Simulation summary

When a near-interface C dangling bond (three C–Si back bonds) in polar-face 4H-SiC/SiO2 after O addition (0.9 Å inside 4H-SiC from interface 2, SiO2/4H-SiC on the (000-1) C face) is calculated with HSE06 (remark: one site in one model; shallow levels aren't counted; a lower structure may be missing; the passivant also bonds to other atoms), the thermodynamically stable charge state with EF at the 4H-SiC valence band maximum is 1 e and the stable charge state for EF at the 4H-SiC conduction band minimum is -1 e.